r2SCAN+rVV10 gives the band of the rock of SiH3 bonded to Si (2 modes per cell) at the reacting site after the step Si2H6(g) → Si2H5* + H* (at neighbouring atoms of two dimers in one row (bare Si and bare Ge)) on clean (2 × 1) Si(001) surface (cell covering 2.4 square nanometres) (remark: the product may have lower forms) an ω_harm (intensity-weighted mean) of 494 cm^-1 and a harmonic band position after H → D exchange of 372 cm^-1. r2SCAN+rVV10 predicts that a short-circuited metal-insulator-metal stack (metal: Mo(110), insulator: wurtzite GaN(0001)) (8 cation layers thick, bcc Mo strained to match the film, abrupt interfaces, single domain) (remark: not checked against measurements; a band edge is near the Fermi level in r2SCAN+rVV10, so carriers may spill into the film) has an internal electric field along the film normal (positive along the polarization) of 6.3 MV/cm. DFT (r2SCAN) gives a Zn atom (neighbours O at 1.92, 2.07, 2.12 and 2.18 Å; H at 1.97 Å; nearest metal Ga at 3.19 Å; 1.97 Å from the defect) at interstitial H (charge 0; as H on metal; nearest metals Zn at 2.0 Å, Ga at 2.5 Å, Zn at 2.6 Å, Ga at 2.8 Å and Ga at 3.2 Å) in InGaZnO₄ in the amorphous phase (remark: a learned potential made the glass; the structure isn't a minimum in HSE06; this form is never the stable one in HSE06) a s-orbital spin population in the atom's PAW sphere of -0.002 electrons, an atomic p spin population (PAW sphere) of 0.000 electrons and a d-orbital spin population in the atom's PAW sphere of 0.021 electrons. rev-vdW-DF2 gives the elementary step CO* -> C* + O* on the Pt(111) surface (remark: not checked against measurements) a ΔE_r (each adsorbed species calculated separately) of 1.74 eV. TASK on r2SCAN geometries predicts that 1.3×10²¹ cm⁻³ Sn-doped SiC (polytype 4H, P63mc, C-site dopant fraction 2.78%) (periodically repeated neutral dopants, h site coordinated by 4 Si, r2SCAN lattice constants of the pristine host, site symmetry 3m, no SOC) (remark: not checked against measurements; another form is close in energy, and other methods may prefer it; the valence band edge is ill-defined) has a calculated mean energy of the third-lowest impurity band in the gap (above the valence band edge) of 1.16 eV, a calculated bottom of the third-lowest impurity band in the gap (above the valence band edge) of 0.780 eV, a calculated top of the third-lowest impurity band in the gap (above the valence band edge) of 1.47 eV, a filling of the third-lowest impurity band in the gap of 100 %, a share on Sn of the third-lowest impurity band in the gap of 34 % and a share on Sn's neighbors of the third-lowest impurity band in the gap of 20 %. B3LYP-D4/C-PCM gives the third transition state in the aqueous cleavage of the Sn-O bond of Sn(OH)3-OZn(OH)(H2O)2 (a cluster model of an oxide of In, Ga, Zn or Sn, such as IGZO or ITO) by H2O2 (keeping its O-O bond) (3 further explicit waters, etchant at 1 mol/L, a path on which the metal first binds the new group; at this point: Sn-O breaks) a Sn–O_LG distance (LG: leaving group) of 3.389 Å and an imaginary frequency magnitude of 90 cm^-1. DFT (r2SCAN) gives Ag substituting for Ni at the Σ5 (310)[001] symmetric tilt grain boundary in NiAl with the CsCl structure (1 solute atom per 0.78 nm²) (remark: not checked against measurements; the host has moments that may be an artifact) a Rice-Wang change in work of separation per solute atom, solute left in its as-cleaved position (negative if embrittling) of -0.34 eV, a solute-induced change in work of separation, without solute migration to a more stable surface site of -0.07 J/m² and an E_seg^FS (substitutional in bulk NiAl → as-cleaved surface site, negative = bound) of -1.15 eV. optB88-vdW//rev-vdW-DF2 predicts that an adlayer of C2H5 on Mo(110) (1.12 nm² cell) (remark: a forced packing, past saturation) has an E_f per adsorbate at 9.8 nm⁻² (average, referenced to CH₄(g) and H₂(g)) of 1.66 eV. optB86b-vdW gives bilayer WS₂ (0° twist, sliding from AbA BcB to AbA CaC) (under -1% biaxial strain, stacking listed bottom to top, anions in uppercase) (remark: not checked against measurements) an a (constrained to the lattice constant of an identically strained monolayer) of 3.137 Å, a change in the electrostatic potential discontinuity, top-side minus bottom-side vacuum of 107.5 mV, a switchable vertical polarization in 2D (half the absolute difference in areal dipole density between the two states) of 0.476 pC/m, a C11 (2D, monolayer) of 162.9 N/m and a C12 (2D, monolayer) of 33.5 N/m. transition-state theory on ωB97M-V//r2SCAN+rVV10 predicts that the reaction Ru(C5H5)* + H2 → RuH(C5H5)* + H* (with that H on an atom that held the fragment) on methylated amorphous SiO2 (a model of SiOCH), with 2.8 Si-CH3 and 1.4 OH per nm², carrying the product of O-H* + RuCp2 → O-Ru(C5H5)* + CpH (1.45 nm² cell, gas at 10 Pa) (remark: not checked against measurements; one patch of a glass that a learned potential made; the slab may have a lower form) has a log10[k(250 °C)/s⁻¹] for the adsorbed precursor state reacting of 4.1. DD-RSH-CAM + a hydrogenic model with r2SCAN's band mass gives a B_Si center in zinc-blende GeSi (remark: this method missed its lab check) a charge-state transition level (0/-1) referenced to the VBM of 0.03 eV and a charge-state transition level (0/-1) under the CBM of 0.98 eV. HSE06 on r2SCAN geometries gives Ti-substituted InGaZnO₄ (R3m, 25% of the In sublattice, 3.1×10²¹ cm⁻³) (periodically doped crystal, Ga and Zn segregated by layer, neutral dopants, cell held at the pristine r2SCAN size and shape, no spin-orbit interaction) (remark: not checked against measurements) a mean energy of the majority-spin Ti d level in the conduction band (above the valence band edge) of 5.79 eV, a bottom of the majority-spin Ti d level in the conduction band (above the valence band edge) of 5.59 eV, a top of the majority-spin Ti d level in the conduction band (above the valence band edge) of 5.93 eV, a filling of the majority-spin Ti d level in the conduction band of 0.0 % and a share on Ti of the majority-spin Ti d level in the conduction band of 78 %.